{"compound": "rhombohedral MgMnSc2O6", "space_group": "No. 148", "method": "r2SCAN+U", "mean Bader basin volume (Mg) [Å³]": 4.5, "mean Bader basin volume (Mn) [Å³]": 6.5, "mean Bader basin volume (Sc) [Å³]": 8.9, "mean Bader basin volume (O) [Å³]": 12.8}
{"compound": "CaFe12B6", "space_group": "R-3m", "method": "DFT-r2SCAN", "mean Bader basin volume (Ca) [Å³]": 12.5, "mean Bader basin volume (Fe) [Å³]": 10.9, "mean Bader basin volume (B) [Å³]": 9.5}
{"compound": "monoclinic KSb5S8", "space_group": "No. 7", "method": "r2SCAN+rVV10", "mean Bader basin volume (K) [Å³]": 20.7, "mean Bader basin volume (Sb) [Å³]": 22.9, "mean Bader basin volume (S) [Å³]": 28.3}
{"compound": "tetragonal AgGa5Te8", "space_group": "No. 111", "method": "r2SCAN+rVV10", "mean Bader basin volume (Ag) [Å³]": 24.6, "mean Bader basin volume (Ga) [Å³]": 18.3, "mean Bader basin volume (Te) [Å³]": 39.2}
{"compound": "tetragonal Ti3Rh2Cu", "space_group": "No. 123", "method": "DFT-r2SCAN", "mean Bader basin volume (Ti) [Å³]": 10.1, "mean Bader basin volume (Rh) [Å³]": 20.2, "mean Bader basin volume (Cu) [Å³]": 17.0}
{"compound": "tetragonal Mn(BH4)2", "space_group": "No. 118", "method": "DFT-r2SCAN", "mean Bader basin volume (Mn) [Å³]": 12.3, "mean Bader basin volume (B) [Å³]": 3.7, "mean Bader basin volume (H) [Å³]": 8.9}
{"compound": "hexagonal Sr6CuSb2", "space_group": "No. 189", "method": "r2SCAN+rVV10", "mean Bader basin volume (Sr) [Å³]": 24.8, "mean Bader basin volume (Cu) [Å³]": 59.4, "mean Bader basin volume (Sb) [Å³]": 58.3}
{"compound": "cubic LiRa4Bi3O12", "space_group": "No. 229", "method": "DFT-r2SCAN", "mean Bader basin volume (Li) [Å³]": 3.7, "mean Bader basin volume (Ra) [Å³]": 26.0, "mean Bader basin volume (Bi) [Å³]": 12.2, "mean Bader basin volume (O) [Å³]": 14.6}
{"compound": "rhombohedral SrLa2Zn2Ga2", "space_group": "No. 166", "method": "DFT-r2SCAN", "mean Bader basin volume (Sr) [Å³]": 21.5, "mean Bader basin volume (La) [Å³]": 25.2, "mean Bader basin volume (Zn) [Å³]": 23.2, "mean Bader basin volume (Ga) [Å³]": 27.9}
{"compound": "monoclinic Fe5Si", "space_group": "No. 12", "method": "DFT-r2SCAN", "mean Bader basin volume (Fe) [Å³]": 11.2, "mean Bader basin volume (Si) [Å³]": 13.3}
{"compound": "triclinic K2Mg(SO4)2·2H2O", "space_group": "No. 2", "method": "DFT-r2SCAN", "mean Bader basin volume (K) [Å³]": 18.7, "mean Bader basin volume (Mg) [Å³]": 4.7, "mean Bader basin volume (H) [Å³]": 1.6, "mean Bader basin volume (S) [Å³]": 3.5, "mean Bader basin volume (O) [Å³]": 16.1}
{"compound": "monoclinic SrSn2F6", "space_group": "No. 15", "method": "DFT-r2SCAN", "mean Bader basin volume (Sr) [Å³]": 17.4, "mean Bader basin volume (Sn) [Å³]": 23.6, "mean Bader basin volume (F) [Å³]": 14.3}
{"compound": "rhombohedral MgSe", "space_group": "No. 160", "method": "r2SCAN+rVV10", "mean Bader basin volume (Mg) [Å³]": 6.8, "mean Bader basin volume (Se) [Å³]": 45.3}
{"compound": "orthorhombic Na2Co(HPO3)2", "space_group": "No. 19", "method": "r2SCAN+U", "mean Bader basin volume (Na) [Å³]": 8.6, "mean Bader basin volume (Co) [Å³]": 9.2, "mean Bader basin volume (H) [Å³]": 9.7, "mean Bader basin volume (P) [Å³]": 3.6, "mean Bader basin volume (O) [Å³]": 15.8}
{"compound": "hexagonal YMg15", "space_group": "No. 187", "method": "DFT-r2SCAN", "mean Bader basin volume (Y) [Å³]": 23.5, "mean Bader basin volume (Mg) [Å³]": 21.6}
{"compound": "monoclinic C28H20CoN8O12", "space_group": "No. 5", "method": "r2SCAN+rVV10", "mean Bader basin volume (Co) [Å³]": 9.8, "mean Bader basin volume (C) [Å³]": 9.9, "mean Bader basin volume (O) [Å³]": 16.7, "mean Bader basin volume (N) [Å³]": 9.6, "mean Bader basin volume (H) [Å³]": 6.0}
{"compound": "orthorhombic Y2Ni2Al", "space_group": "No. 65", "method": "DFT-r2SCAN", "mean Bader basin volume (Y) [Å³]": 15.9, "mean Bader basin volume (Ni) [Å³]": 19.7, "mean Bader basin volume (Al) [Å³]": 24.9}
{"compound": "hexagonal Sc6Fe5Al7", "space_group": "No. 193", "method": "DFT-r2SCAN", "mean Bader basin volume (Sc) [Å³]": 12.0, "mean Bader basin volume (Fe) [Å³]": 22.1, "mean Bader basin volume (Al) [Å³]": 16.4}
{"compound": "monoclinic Ni3IrB2", "space_group": "No. 12", "method": "DFT-r2SCAN", "mean Bader basin volume (Ni) [Å³]": 10.2, "mean Bader basin volume (Ir) [Å³]": 16.1, "mean Bader basin volume (B) [Å³]": 6.8}
{"compound": "orthorhombic HfZr2Ir3", "space_group": "No. 71", "method": "DFT-r2SCAN", "mean Bader basin volume (Hf) [Å³]": 11.6, "mean Bader basin volume (Zr) [Å³]": 13.2, "mean Bader basin volume (Ir) [Å³]": 23.5}
{"compound": "monoclinic RhIr5B4", "space_group": "No. 12", "method": "DFT-r2SCAN", "mean Bader basin volume (Rh) [Å³]": 13.1, "mean Bader basin volume (Ir) [Å³]": 15.8, "mean Bader basin volume (B) [Å³]": 6.1}
{"compound": "orthorhombic Ca4PdZn3", "space_group": "No. 25", "method": "DFT-r2SCAN", "mean Bader basin volume (Ca) [Å³]": 16.5, "mean Bader basin volume (Pd) [Å³]": 36.3, "mean Bader basin volume (Zn) [Å³]": 33.8}
{"compound": "triclinic C13H18BrNO2", "space_group": "No. 2", "method": "r2SCAN+rVV10", "mean Bader basin volume (C) [Å³]": 9.6, "mean Bader basin volume (H) [Å³]": 5.8, "mean Bader basin volume (O) [Å³]": 17.4, "mean Bader basin volume (N) [Å³]": 13.3, "mean Bader basin volume (Br) [Å³]": 37.0}
{"compound": "tetragonal V5WRu4", "space_group": "No. 123", "method": "DFT-r2SCAN", "mean Bader basin volume (V) [Å³]": 9.4, "mean Bader basin volume (W) [Å³]": 17.8, "mean Bader basin volume (Ru) [Å³]": 17.8}